HSE06 run on c-BN, Be–C complex (BeB–CN), charge -1, spin 1/2, about C3v symmetry, nucleus: B with 4 N at 1.56 to 1.57 Å, 2.85 Å from the atom with the most spin, mean of 3 alike (remark: in a test radical the isotropic part was over 25% off the all-electron value) finished: isotropic ¹¹B hyperfine coupling a = -1.65 MHz, axial ¹¹B hyperfine coupling b (A∥ = a + 2b) = 0.83 MHz